Simulation summary

At the r2SCAN+rVV10 level, the reaction [C4H10O3Si]H* + Ru(EtCp)2 → [C4H10O3Si]Ru(EtCp)* + EtCpH (Ru(EtCp)2 = bis(ethylcyclopentadienyl)ruthenium) at a full inhibitor layer of butyltrihydroxysilane (bound by Si(nBu)(OH)3 → SiC4H11O3* + H*; 2.8 per nm²) on methylated a-SiO2 slab modeling SiOCH, bearing 2.8 Si-CH3 groups and 1.4 OH groups per nm² (1.45 nm² cell) (remark: one patch of a glass that a learned potential made; the slab may have a lower form) shows a Bader partial charge on the reacting O atom in the transition-state structure of -1.44 e, a Bader partial charge on the reacting H atom in the transition-state structure of 0.43 e, a Bader partial charge on the reacting Ru atom in the transition-state structure of 0.81 e and a Bader partial charge on the reacting C atom in the transition-state structure of -0.18 e.
According to PBEsol at r2SCAN's lattice, Al on Zn's site next to interstitial O in InGaZnO4 [P2/m] (Ga and Zn ordered in rows, charge +1, C1 symmetry, local vibrational mode: the 2nd highest of 4, an asymmetric Ga-O-Al stretch) (remark: its lab check passed, but had no case like this; may lie within the host's longitudinal optical band) has a harmonic frequency of 711 cm^-1.
At the harmonic transition-state theory on rev-vdW-DF2 level, the surface reaction Ir(cyclo[CCHCHCHCH])(cod)(ads) → Ir(cod)(ads) + cyclo[CCHCHCHCH](ads) on Ir(211) (cod: 1,5-cyclooctadiene) (remark: this method missed its lab check on barriers; no saddle, and the path may rise further) shows a log10 of the forward rate coefficient in s⁻¹ at 200 °C of 7.0, a log10 of the forward rate coefficient in s⁻¹ at 300 °C of 8.0, a log10 of the forward rate coefficient in s⁻¹ at 400 °C of 8.7 and a log10 kb (s⁻¹ per site, unit coverages) at 300 °C of 4.7.
According to transition-state theory on rev-vdW-DF2//r2SCAN+rVV10, the reaction O-H* + HfCp(NMe2)3 → O-Hf(C5H5)(NMe2)2* + HNMe2 (HfCp(NMe2)3 = (cyclopentadienyl)tris(dimethylamido)hafnium) at a full inhibitor layer of trimethoxy(propyl)silane (bound by Si(nPr)(OMe)3 + H* → SiC5H13O2* + CH4O; 2.5 per nm²) on amorphous HfO2 with 6.7 OH per nm² (1.19 nm² cell, gas at 10 Pa) (remark: not checked against measurements; from a constrained structure, not a true saddle; one patch of a glass that a learned potential made; the final products' energy is unknown; with estimated vibrations) has a log10(r_net / s⁻¹) per site at 150 °C, competing reactions neglected of -51.6, a log10(r_net / s⁻¹) per site at 250 °C, competing reactions neglected of -43.1 and a log10(r_net / s⁻¹) per site at 350 °C, competing reactions neglected of -37.3.
According to PBE0-D3(BJ)/SMD//B3LYP-D4, SiF3–OSi(OH)3 + H3O⁺(aq) (Si–O acid hydrolysis, SiO2 cluster model) (3 further explicit waters, etchant at 1 mol/L, associative path) (remark: this method missed its lab check; probably too high, as the hydronium must stay beside the bond) has a G_rel of the reactant complex (RC) at 25 °C, with the infinitely separated reactants set to zero of 31.5 kJ/mol, a ΔG‡(TS1) vs. separated reactants (Si–O formation, 25 °C) of 53.3 kJ/mol, a Gibbs free energy of the first intermediate (adduct) relative to the separated reactants at 25 °C of 41.4 kJ/mol, a G(TS2, 2 H transfers) − G(separated reactants) at 25 °C of 50.3 kJ/mol, a ΔG(IM2) relative to isolated reactants (adduct, T = 25 °C) of 52.2 kJ/mol and a free energy of the third activated complex (H transfer) relative to the sum of the individual reactant free energies at 25 °C of 65.0 kJ/mol.
According to optB88-vdW//r2SCAN+rVV10, HfCl4 adsorbed on a full inhibitor layer of CF3COOH (bound by CF3COOH + NH2* → C2O2F3* + NH3; 3.4 per nm²) on a-Si3N4 with 4.3 NH2/nm² and 4.3 NH/nm² (1.16 nm² cell) (remark: not checked against measurements; one patch of a glass that a learned potential made; the slab has a lower form) has a molecular adsorption energy (negative if bound) of -1.00 eV.
According to r2SCAN+rVV10, the reaction Al-O + H2S → Al-SH + H-O of one molecule with one Al-O bond in a-Al2O3 (at one 1.88 Å bond picked for a low transition state and for a low product, with the attacked Al bonded to 5 O, and the leaving O to 3 Al at angles of 94° and 131° to the bond) (remark: not checked against measurements; a learned potential made the glass; other bonds change too; the search is unsure in glasses with a metal) has a reactant complex energy with respect to the isolated molecule and the empty glass of 0.47 eV.
At the LAK on r2SCAN geometries level, gallium-doped P6₃mc ZnO with 1.39% substitution on the zinc sublattice (5.9×10²⁰ dopant atoms/cm³) (periodic array of neutral dopants, at the undoped r2SCAN lattice, no spin-orbit coupling) (remark: the same calculation in HSE06 missed its lab check) shows a theoretical doped-minus-undoped band gap difference using the host-like band edges of -0.022 eV.